First-principles data

crystal	symmetry	system	functional	remark	highest saddle-point energy along the Ti diffusion path relative to bulk Ti [eV]
tantalum(III) nitride	P-62m	interstitial Ti (Ti_i) diffusion	PBEsol on r2SCAN geometries	not checked against measurements; may not be converged with the cell's size	9.13